Computed values

SOGGA gives a neutral indium-site vacancy (V_In) in Y6In2NO (Fm-3m, cubic) (40-atom simulation cell) a density of states within about 0.4 eV of the Fermi energy of 0.614 states/eV per atom.